When substitutional N on an O site near the amorphous Al2O3/amorphous InGa3Zn2O8 interface (interface 1, depth 1.8 Å into a-Al2O3, CN(Al) = 2, CN(Ga) = 1) is calculated with TASK (remark: one site in one model; one charge is only metastable; the glass itself may hold the carrier; includes a wider rearrangement of the stack; not converged with the cell's size; the same calculation in HSE06 missed its lab check), the defect level (+3/+2) above EV of a-InGa3Zn2O8 is 0.04 eV.